r2SCAN predicts that MoMnP2 (P63/mmc) (no spin) has an enthalpy of formation of -0.5 eV per atom. HSE06 gives SrAl2Se2S2 (C2) a calculated Eg (direct) of 4.49 eV and a crystal density of 3.40 g/cm^3. r²SCAN+U gives AgBr4Mn (Fdd2) an enthalpy of formation of -0.8 eV per atom. PBE predicts that BaLiSb (Pnma) has a crystal density of 4.76 g/cm^3 and a cohesive energy (E_coh) of 3.02 eV per atom.